DFT-PBE gives the (10-10) surface of ScInN2 (No. 166) (4.7 Å film) an E_surf of 2.3 J m⁻².

PET-OMat-S (machine-learned potential) gives the (11-20) surface of InAlPSb (No. 160) (10.7 Å film) an E_surf of 0.5 J m⁻².

DFT (r2SCAN) gives the (110) surface of SrCaN (No. 10) (9.5 Å film) an E_surf of 0.6 J m⁻².

vdW-DF predicts that the (111) surface of CaF2-type CoSi2 (9.3 Å film) (remark: doubtful: it includes the strain energy of another functional's geometry) has an E_surf of 1.3 J m⁻².

PET-OMAD-S (machine-learned potential) predicts that the (100) surface of HfPtGe2 (No. 31) (7.6 Å film) has an E_surf of 1.4 J m⁻².

DFT (r2SCAN) predicts that the (010) surface of PtPdSi (No. 12) (5.9 Å film) (remark: doubtful: it includes the strain energy of another functional's geometry) has an E_surf of 1.4 J m⁻².

In experiments on SiO2 (amorphous, fused silica), the mean surface energy is 0.3 J/m² (approximate, solid-vapour). MACE-MPA-0 (machine-learned potential) predicts that the (110) surface of SiO2 (I-4) (6.3 Å film) (remark: doubtful) has an E_surf of 1.6 J m⁻².

DFT-PBEsol gives the (110) surface of beta-NiAl (18.4 Å film) (remark: doubtful: it includes the strain energy of another functional's geometry) an E_surf of 1.9 J m⁻².

DFT (LDA) predicts that the (001) surface of δ′-Ti2N (I41/amd) (6.6 Å film) has an E_surf of 2.4 J m⁻².

DFT (r2SCAN) gives the (100) surface of TaMo (No. 65) (8.0 Å film) (remark: doubtful: it includes the strain energy of another functional's geometry) an E_surf of 3.4 J m⁻².

DFT-PBE gives the (110) surface of thortveitite-type Sc2Si2O7 (5.1 Å film) an E_surf of 0.9 J m⁻².

DFT (LDA) predicts that the (11-20) surface of GaAlNAs (No. 160) (5.3 Å film) (remark: doubtful: it includes the strain energy of another functional's geometry) has an E_surf of 0.7 J m⁻².

DFT-PBEsol gives the (110) surface of GeSiO4 (No. 20) (10.0 Å film) an E_surf of 1.0 J m⁻².

DFT (r2SCAN) predicts that the (10-10) surface of Nb2CN (No. 166) (5.4 Å film) (remark: doubtful: it includes the strain energy of another functional's geometry) has an E_surf of 2.8 J m⁻².

PET-OMat-S (machine-learned potential) predicts that the (100) surface of NbTi (No. 65) (6.4 Å film) has an E_surf of 1.8 J m⁻².

MACE-MPA-0 (machine-learned potential) predicts that the (10-11) surface of Y2TeO6 (No. 148) (14.7 Å film) has an E_surf of 0.8 J m⁻².

DFT-PBE predicts that the (110) surface of β-HgS (8.3 Å film) (remark: doubtful: it includes the strain energy of another functional's geometry) has an E_surf of 0.2 J m⁻².

DFT-PBEsol gives the (10-10) surface of 1T-PdTe2 (17.6 Å film) (remark: doubtful: it includes the strain energy of another functional's geometry) an E_surf of 0.6 J m⁻².

PET-OMat-S (machine-learned potential) gives the (110) surface of NbN (No. 109) (5.1 Å film) an E_surf of 2.5 J m⁻².

PET-OMat-S (machine-learned potential) gives the (10-10) surface of Ta2N (P-3m1) (8.1 Å film) an E_surf of 2.7 J m⁻².

r2SCAN+rVV10 gives the (110) surface of MoSi2-type Hf2Cu (4.4 Å film) (remark: doubtful: it includes the strain energy of another functional's geometry) an E_surf of 2.3 J m⁻².

DFT-PBEsol predicts that the (110) surface of PbSnO3 (No. 63) (6.2 Å film) has an E_surf of 0.8 J m⁻².

DFT (r2SCAN) predicts that the (10-10) surface of NbTiN2 (No. 164) (7.6 Å film) (remark: doubtful: it includes the strain energy of another functional's geometry) has an E_surf of 2.0 J m⁻².

Experimentally, Ni (Fm-3m) has a mean surface energy of 2.28 J/m² (crystal-vapor). DFT-PBE predicts that the (111) surface of Ni (4.0 Å film) (remark: doubtful: it includes the strain energy of another functional's geometry) has an E_surf of 1.9 J m⁻².

DFT-PBE gives the (010) surface of PdNiGeSi (No. 26) (12.1 Å film) an E_surf of 1.4 J m⁻².

DFT (r2SCAN) predicts that the (11-20) surface of InAl2BSb4 (No. 160) (4.2 Å film) (remark: doubtful: it includes the strain energy of another functional's geometry) has an E_surf of 0.4 J m⁻².

PET-MAD-S 1.6 (machine-learned potential) gives the (100) surface of AuBiTe4 (P2/m) (17.6 Å film) an E_surf of 0.2 J m⁻².

DFT-PBE predicts that the (010) surface of TiNbSi4 (No. 38) (5.3 Å film) has an E_surf of 1.9 J m⁻².

DFT (LDA) gives the (11-20) surface of InGaAlAs3 (No. 156) (4.2 Å film) (remark: doubtful: it includes the strain energy of another functional's geometry) an E_surf of 0.6 J m⁻².

optB86b-vdW predicts that the (111) surface of ThTl3 (No. 221) (11.0 Å film) (remark: doubtful: it includes the strain energy of another functional's geometry) has an E_surf of 0.9 J m⁻².

revPBE predicts that the (110) surface of MgZnO2 (P4/mmm) (4.2 Å film) has an E_surf of 0.8 J m⁻².

SevenNet-0 (machine-learned potential) predicts that the (0001) surface of hexagonal Gd2O3 (5.8 Å film) has an E_surf of 0.8 J m⁻².